DFT results

Within time-dependent r²SCAN, Mn₃Tl₂S₆ (No. 12) is found to have a main EELS peak energy (TDDFT) of 20.1 eV.
Within time-dependent r²SCAN, AlV₅C₂ (No. 71) is found to have a main EELS peak energy (TDDFT) of 22.6 eV.
AlMoFe₂ (No. 225) was studied in time-dependent r²SCAN, where its main EELS peak energy (TDDFT) equals 21.8 eV.
Within time-dependent r²SCAN, CoVB₃ (No. 63) is found to have a main EELS peak energy (TDDFT) of 25.5 eV.
RuNiLaSrO₆ (No. 7) was studied in time-dependent r²SCAN, where its main EELS peak energy (TDDFT) equals 31.0 eV.
NaSi3BO8 (P-1) was studied in time-dependent r²SCAN, where its main EELS peak energy (TDDFT) equals 24.7 eV.
Within time-dependent r²SCAN, Bi6IO12 (R-3) is found to have a main EELS peak energy (TDDFT) of 20.1 eV.
Al₂CS (No. 166) was studied in time-dependent r²SCAN, where its main EELS peak energy (TDDFT) equals 19.0 eV.
TiMnSe₄ (No. 10) was studied in time-dependent r²SCAN, where its main EELS peak energy (TDDFT) equals 19.9 eV.
RuO2 (I41/amd) was studied in time-dependent r²SCAN, where its main EELS peak energy (TDDFT) equals 29.5 eV.
Within time-dependent r²SCAN, FeMn (No. 221) is found to have a main EELS peak energy (TDDFT) of 23.0 eV.